Computed values

r2SCAN ΔSCF on r2SCAN+rVV10 geometries gives a surface Co atom (bonded to 7 Si, and to Si of the adsorbate; 0.4 Å below the adsorbate-free surface's top heavy atom) beside reacted SiH(NMe2)3 (split into C6H18N3Si (on Co and Si) and H (on Co)) on adsorbate-free (111) surface of CoSi2 with Si/Co/Si as its top three atomic layers (surface concentration Γ = 0.91 nm⁻²) (remark: its lab check passed, but had no case like this; other products may be lower) a Co 2p3/2 core-level shift with respect to the substrate line of 0.34 eV, a Co 2p3/2 BE shift from the substrate line (initial-state part only) of 0.35 eV and a screening component of the substrate-referenced cobalt 2p3/2 binding-energy shift of -0.01 eV.

RPBE ΔSCF on r2SCAN+rVV10 geometries gives a surface Co atom (bonded to H and 9 Co; level with the adsorbate-free surface's top heavy atom; one of 2 alike) beside the adsorbed product of the step EtSH → SEt* + H* (EtSH dissociates at a bond to H) on bare Co(0001) (coverage 1.19 per nm²) (remark: its lab check passed, but had no case like this; the product may have lower forms; about the mean of a spin-split line) a Co 2p3/2 core-level shift with respect to the substrate line of -0.10 eV.